First-principles data

Compound & Symmetry & Case & Method & Net p spin on the atom (in its PAW sphere) [electrons] \\
\hline
MgO & Fm-3m & Na on Mg's site next to a vacancy of Mg, charge +1, spin 2, about C2v symmetry, nucleus: O with 4 Mg at 2.02 to 2.21 Å and 1 Na at 2.25 Å, with the most spin, mean of 2 alike & hybrid DFT (HSE06) & 0.647 \\